Simulation summary

Within DFT-r2SCAN, GaFe$_2$Mn (space group Immm) is found to have a formation energy of -0.07 eV per atom.